Calculated properties

optB88-vdW//rev-vdW-DF2 gives the reaction Rh(EtCp)(cod)* → Rh(cyclo[CCH2CH2CHCHCH2CH2CH])(EtCp)* + H* on Rh(211) precovered with 7.9 NH per nm² (1.78 nm² cell, cod: 1,5-cyclooctadiene) (remark: the same calculation in rev-vdW-DF2 missed its lab check on clean surfaces' barriers; any barrier to entering the layer is left out) an energy of the transition state relative to the gas-phase reactant of -0.47 eV.

RPBE//rev-vdW-DF2 gives SiH₄* → SiH₃* + H* on the Si-terminated tetragonal MoSi₂(112) surface with 1.8 C₆H₆/nm² preadsorbed (slab area 1.65 × 10⁻¹⁴ cm² per cell) (remark: an adsorbed state may be short-lived) a reverse activation barrier from the separately adsorbed products of 1.15 eV.

HSE06 predicts that a pair made of a Li interstitial and Ti replacing Hf (Liᵢ–Ti_Hf) in monoclinic hafnium oxide (charge -1, spin 1, about C1 symmetry, nucleus: Ti with 7 O at 2.09 to 2.38 Å and 1 Li at 2.31 Å, part of the defect and with the most spin) has a net spin on the atom (in its Voronoi cell) of 1.584 electrons, a net s spin on the atom (in its PAW sphere) of 0.008 electrons, a net p spin on the atom (in its PAW sphere) of 0.013 electrons and a net d spin on the atom (in its PAW sphere) of 1.506 electrons.

r2SCAN+rVV10 predicts that the band of the rock of CH3 bonded to C (mixed with the C-C stretch of CH3 bonded to C; the 4th highest in wavenumber of 5 such; 2 modes per cell) at the reacting site after the step O-HfCl3* + tBuOH → O-HfCl2(OtBu)* + HCl (earlier: HfCl4 binds at O-H and loses Cl as HCl) on α-cristobalite SiO₂(101) surface with 4.9 single silanol groups per nm² (computational cell 1.6 nm² in area) (remark: such values missed their lab check in r2SCAN+rVV10; the product may have lower forms) has a harmonic wavenumber (intensity-weighted mean) of 919 cm-1 and a harmonic wavenumber with D in place of H of 740 cm-1.

HSE06 gives F on P's site in zinc-blende GaP (F-43m) (with the pure elements as reservoirs) (remark: not checked against measurements) a formation energy with Fermi level at valence band top (charge -2) of 3.46 eV.

r2SCAN gives an ordered alloy with Ir on 1 of 16 W sites in tungsten (Im3̄m) (W₁₅Ir (Pm-3m), neutral cell, [100] uniaxial tension with lateral and shear stresses relaxed) a strain energy (at 1% tensile strain) of 1.9 meV/atom, a strain energy (at 2.5% tensile strain) of 11.4 meV/atom, a strain energy (at 5% tensile strain) of 42.3 meV/atom, a strain energy (at 7.5% tensile strain) of 87.3 meV/atom, a strain energy (at 10% tensile strain) of 141.2 meV/atom and a strain energy (at 12.5% tensile strain) of 198.7 meV/atom.

rev-vdW-DF2 gives Al(CH₃)₂ adsorbed on Al/Ni-terminated NiAl(110) precovered with 3.0 (EtCp) per nm² (slab area 1.64 × 10⁻¹⁴ cm² per cell) a shortest bond from adsorbate Al to surface Ni of 2.46 Å, a shortest bond from adsorbate Al to surface Al of 2.87 Å, a longest Al-C bond length within the adsorbate of 2.01 Å and a longest C-H bond length within the adsorbate of 1.11 Å.

HSE06 + one-dimensional multiphonon theory gives a pair made of a C interstitial and substitutional Pt (Cᵢ–Pt_Si) in silicon (net spin moment: 0 μB for charge 0, 1 μB for charge -1, metastable defect configuration for charge -1) (remark: the same atoms are lower as another defect; the spin is unsure; other routes probably dominate; such values missed their lab check badly, and real capture can be far faster) a direct multiphonon capture cross-section at 300 K (electron capture at charge 0) of 4.9e-19 cm², a direct multiphonon capture cross-section at 150 K (electron capture at charge 0) of 1.6e-20 cm², a direct multiphonon capture cross-section at 450 K (electron capture at charge 0) of 4.8e-18 cm², a direct multiphonon capture coefficient at 300 K (electron capture at charge 0) of 1e-11 cm³/s and an activation energy of the capture cross-section near 300 K (electron capture at charge 0) of 0.15 eV.

ωB97M-V/SMD//B3LYP-D4 gives the aqueous cleavage of the Si-O bond of Si(OH)3-OGe(OH)3 (a cluster model of SiGe's oxide) by HF with HCl (with 3 extra water molecules treated explicitly, 1 mol L⁻¹ preassembled etchant, via an associative pathway) (remark: this method missed its lab check) a Gibbs energy of the reactant complex relative to the separated reactants (25 °C) of 7.9 kJ/mol, a Gibbs energy of the first transition state relative to the separated reactants (Si-F forms, 25 °C) of 52.2 kJ/mol, a Gibbs energy of the first intermediate relative to the separated reactants (adduct, 25 °C) of 23.2 kJ/mol, a Gibbs energy of the second transition state relative to the separated reactants (H transfer, 25 °C) of 25.9 kJ/mol, a Gibbs energy of the second intermediate relative to the separated reactants (adduct, 25 °C) of 9.7 kJ/mol and a Gibbs energy of the third transition state relative to the separated reactants (Si-O breaks, 25 °C) of 14.1 kJ/mol.

PBEsol gives C migration along the coincidence-lattice interface of Cu(111) with Si-terminated 3C-SiC(111) (13:9 surface unit cells, twist angle 13.9°, in-plane strain in SiC of -1.4% and -1.4%) (remark: the same calculation in r2SCAN missed its lab check; an idealized interface) an activation energy including any defect formation (along [-101]) of 0.77 eV, an activation energy including any defect formation (along [1-21]) of 0.77 eV, an activation energy in the easiest direction minus the bulk's of -0.43 eV and an activation energy in the easiest direction minus the bulk's, plus the segregation energy of -0.71 eV.

DD-PBE0 predicts that an O vacancy in amorphous In-Sb oxide (In:Sb = 5:1) (remark: a learned potential made the glass; leaves out levels buried in the valence band; some of its traps are shallow in r2SCAN, and may ionise in a larger cell) has a standard deviation over sites of the filled Kohn-Sham defect level (charge 0) of 0.41 eV.

r2SCAN ΔSCF on r2SCAN+rVV10 geometries predicts that a surface Ir atom (bonded to H and 9 Ir; level with the adsorbate-free surface's top heavy atom; one of 2 alike) beside the adsorbed product of the step C5H5* → C5H4* + H* (earlier: Cp is adsorbed alone) on bare Ir(111) (coverage 0.98 per nm²) (remark: its lab check passed, but had no case like this; the product may have lower forms) has a core-level Ir 4f7/2 binding energy (from the Fermi level, calibrated to one measured line) of 60.28 eV, a core-level Ir 4f7/2 binding-energy shift (relative to the substrate's own line) of -0.52 eV, an initial-state part of the Ir 4f7/2 shift (relative to the substrate's own line) of -0.54 eV and a final-state (screening) part of the Ir 4f7/2 shift (relative to the substrate's own line) of 0.02 eV.

r2SCAN gives Nb replacing Mg (Nb_Mg) in magnesium oxide (charge state +3) (remark: such values missed their lab check, which had only other elements; the frozen core may make Mg's shifts 10 to 20% too large) an initial-state Mg 2p binding-energy shift from the perfect crystal (mean over 9 atoms 3.1 Å from the defect's centre) of 1.32 eV.

TASK gives Ga on Hf's site near the interface of amorphous HfO2 on amorphous InGa3Zn2O8 (5.8 Å into the amorphous HfO2 from interface 2, at a site bonded to 7 O) (remark: one site in one model; shallow levels aren't counted; includes a wider rearrangement of the stack) a stable charge with the Fermi level at the VBM of amorphous InGa3Zn2O8 of 1 e and a stable charge with the Fermi level at the CBM of amorphous InGa3Zn2O8 of -1 e.

r2SCAN+rVV10 predicts that polar orthorhombic (Pca21) HfO2 with Sc on 6.25% of the cation sites and compensating vacancies on 1.56% of the O sites ((001) film at +3% biaxial strain, one quasi-random Hf30Sc2O63 cell, lowest unconstrained path found for polarization reversal in 32 formula units) has a volume per cation site (at the transition state) of 34.75 Å³ and a calculated band gap (at the transition state) of 4.00 eV.

r2SCAN gives Sn on Al's site in zinc-blende AlAs (F-43m) (charge +1, atom: Al with 4 As at 2.45 to 2.47 Å, 4.1 Å from the defect) a Bader charge of Al (ground state) of 1.99 e and a change in the Bader charge of Al (from the perfect crystal) of 0.00 e.

B2GP-PLYP-D3(BJ)//ωB97X-D3(BJ) gives gaseous MnMe(CO)4 (name: tetracarbonyl(methyl)manganese) (remark: not checked against measurements; this method's vertical and adiabatic electronic energies are in an impossible order, so at least one is poor) a vertical electron affinity of 2.18 eV.

PBE0-D3(BJ)//ωB97X-D3(BJ) gives the gas-phase reaction of Ir(hfac)(CO)₂ with CH₃CH₂I to give Ir(C₂H₅)(hfac)I(CO)₂ (hfac: hexafluoroacetylacetonate) (remark: the same calculation in ωB97M-V missed its lab check on transition metals' reaction enthalpies; the path may end in a higher isomer of the product) a reaction enthalpy at 298 K of -63.6 kJ/mol.

HSE06 (partly with r2SCAN force constants) + T-matrix and Boltzmann transport gives Pd replacing Si (Pd_Si) in 4H-silicon carbide (4H, hex. Si site, net charge +2, 1E+20 defects/cc, excl. free-carrier scattering, orientation avg.) (remark: the same calculation in r2SCAN missed its lab check on dopants that give free carriers; the defect's scattering is probably a little low; from a small supercell, whose images affect the defect strongly) a reduction of the lattice thermal conductivity at 300 K of 64 % and an added thermal resistivity at 300 K of 3.8 m K/kW.

harmonic transition-state theory on RPBE//rev-vdW-DF2 gives the reaction NH3* + F* → NH2* + HF* on Ru(0001) precovered with 11.8 F per nm² (1.02 nm² cell) a log10 of the forward rate constant in s⁻¹ (200 °C, per site at unit coverages) of -3.0, a log10 of the forward rate constant in s⁻¹ (300 °C, per site at unit coverages) of -0.3 and a log10 of the forward rate constant in s⁻¹ (400 °C, per site at unit coverages) of 1.7.

r2SCAN gives bulk ZnTe (F-43m) in which N substitutes for 6.25% of the Te (N_N = 1.1×10²¹ cm⁻³) (neutral dopant repeated periodically, cell clamped at the dopant-free r2SCAN+rVV10 lattice, SO coupling ignored) (remark: not checked against measurements) a number of free holes per dopant of 1.

HSE06 + one-dimensional multiphonon theory predicts that B on Si's site next to C on Si's site in β-Si3N4 (P63/m) (net spin 2 μB at charge +1 and 1 μB at charge 0, in a metastable form at charge +1) (remark: such values missed their lab check badly, and real capture can be far faster) has a direct multiphonon capture cross-section at 300 K (hole capture at charge 0) of 2.4e-15 cm², a direct multiphonon capture cross-section at 150 K (hole capture at charge 0) of 3e-15 cm², a direct multiphonon capture cross-section at 450 K (hole capture at charge 0) of 2.3e-15 cm², a direct multiphonon capture coefficient at 300 K (hole capture at charge 0) of 2.7e-08 cm³/s and an activation energy of the capture cross-section near 300 K (hole capture at charge 0) of 0.00 eV.

r2SCAN ΔSCF on r2SCAN+rVV10 geometries gives a surface Ta atom (bonded to 5 N, and to 2 C of the adsorbate; 0.6 Å below the adsorbate-free surface's top heavy atom; one of 2 alike) beside intact adsorbed benzene on uncovered, distorted (100) face of TaN in its cubic phase (surface concentration Γ = 0.65 nm⁻²) (remark: its lab check passed, but had no case like this; the thin slab distorts; the surface is metastable, as it has a lower form; the slab is probably too thin, so it may be 0.4 eV off) a core-level Ta 4f7/2 binding-energy shift (relative to the substrate's own line) of -0.10 eV, an initial-state part of the Ta 4f7/2 shift (relative to the substrate's own line) of -0.16 eV and a final-state (screening) part of the Ta 4f7/2 shift (relative to the substrate's own line) of 0.06 eV.

PBE0-D3(BJ)//ωB97X-D3(BJ) gives the reactant complex of the gas-phase oxidative addition RhCl(PF3) + SiHCl3 → RhH(SiCl3)Cl(PF3) (triplet) (remark: not checked against measurements) an enthalpy at 298 K relative to the separated reactants of -43.7 kJ/mol.